First-principles data

formula	system	functional	remark	result
reaction Ru(tmm)(CO)3* → Ru(tmm)(CO)2* + CO* on Al-terminated RuAl(100) precovered with 5.0 C2H5 per nm²	1.61 nm² cell, tmm: trimethylenemethane	r²SCAN+rVV10//rev-vdW-DF2	the same calculation in rev-vdW-DF2 missed its lab check on clean surfaces' barriers; DFT didn't follow the whole path	ETS − EIS, with the adsorbed reactant as initial state 2.04 eV; transition-state energy relative to the gas-phase reactant 1.63 eV
CH3CH2I(ads) → CH3CHI(ads) + H(ads) on acetylacetonate-covered Mo(110) (2.3 ligands/nm²)	1.75 nm² cell, acac: acetylacetonate	RPBE//rev-vdW-DF2	the layer has a lower arrangement that the search missed; the reactant is unbound in this method, so this means little	ETS − EIS, with the adsorbed reactant as initial state 1.39 eV
splitting of surface-bound N2H4 into 2 surface-bound NH2 fragments on ruthenium(10-15) with a pre-existing oxygen coverage of 8.9 atoms per nm²	A = 1.35 nm²	optB88-vdW//rev-vdW-DF2	the same calculation in rev-vdW-DF2 missed its lab check on clean surfaces' barriers; the layer rearranges into a higher form than its reference, and a lower one may exist; the search may have missed a lower arrangement of the layer	ETS − EIS, with the adsorbed reactant as initial state 0.83 eV; Ea of the reverse step, with the products adsorbed apart as the reference 2.25 eV; change in apparent activation energy relative to the clean surface, both measured from the gas phase 0.34 eV
reaction Cu(Me-amd)* → Cu(CH3NC(CH3)NCH2)* + H* on Al-terminated θ-CuAl2(001) precovered with 6.8 CH3 per nm²	1.46 nm² cell, Me-amd: N,N'-dimethylacetamidinate	r²SCAN+rVV10//rev-vdW-DF2	the same calculation in rev-vdW-DF2 missed its lab check on clean surfaces' barriers; the surface itself rearranges; the layer rearranges into a higher form than its reference, and a lower one may exist	ETS − EIS, with the adsorbed reactant as initial state 1.96 eV; transition-state energy relative to the gas-phase reactant -2.34 eV; change in apparent activation energy relative to the clean surface, both measured from the gas phase 1.93 eV
decomposition of CH3C(CH3)N* into CH3C(CH2)N* and H* over Ni/Si-terminated NiSi(010) (lattice constants ordered b < a < c)	-	RPBE//rev-vdW-DF2	-	ETS − EIS, with the adsorbed reactant as initial state 0.99 eV
decomposition of chemisorbed or physisorbed CH2N(CH2)CH2CH2N to surface-bound CH2N(CH)CH2CH2N and H on Co/Si-terminated CoSi2(110)	-	rev-vdW-DF2	this method missed its lab check	ETS − EIS, with the adsorbed reactant as initial state 0.68 eV
WCl5–Cl bond-breaking step WCl6* → WCl5* + Cl* on Si-terminated t-WSi2(112) with 4.8 CH3 nm⁻² preadsorbed	A = 1.24 nm²	optB88-vdW//rev-vdW-DF2	the same calculation in rev-vdW-DF2 missed its lab check on clean surfaces' barriers; includes a transfer of charge that depends on the cell, and is probably overstated; the barrier may be too high, as the path starts above the reactants' lowest state; the layer rearranges into a higher form than its reference, and a lower one may exist	ETS − EIS, with the adsorbed reactant as initial state 0.64 eV
surface reaction CHC(ads) → CH(ads) + C(ads) on the Si/Ti-terminated (131) face of C54-TiSi2 (lattice parameters a < b < c)	-	rev-vdW-DF2	this method missed its lab check	ETS − EIS, with the adsorbed reactant as initial state 1.41 eV
SiBrI2* → SiI2* + Br* on Si-terminated HfSi(210) (b < c < a)	-	optB88-vdW//rev-vdW-DF2	the same calculation in rev-vdW-DF2 missed its lab check; the saddle is mainly another motion than the bond's breaking; further bonds break past the saddle	ETS − EIS, with the adsorbed reactant as initial state 0.04 eV
elementary step CH3NCH* + * → CH3N* + CH* on Al-terminated NiAl(100)	-	RPBE//rev-vdW-DF2	-	ETS − EIS, with the adsorbed reactant as initial state 1.15 eV
reaction NiCp(NO)* → Ni(NO)* + (Cp)* on Ni-terminated δ-Ni2Si(100) (axes b < a < c) precovered with 2.9 N(CH3)2 per nm²	A = 1.05 nm²	optB88-vdW//rev-vdW-DF2	the same calculation in rev-vdW-DF2 missed its lab check on clean surfaces' barriers; the layer rearranges into a higher form than its reference, and a lower one may exist; an adsorbate's ring lies on the surface, and has nearly left its metal; the barrier may be too high, as the path starts above the reactants' lowest state; a lower path, on which other bonds change too, may exist	ETS − EIS, with the adsorbed reactant as initial state 1.39 eV
decomposition of adsorbed CF3C(O)2CC(CF3)O to adsorbed CC(CF3)O and adsorbed CF3C(O)O on the Rh(100) surface	-	RPBE//rev-vdW-DF2	-	ETS − EIS, with the adsorbed reactant as initial state 0.52 eV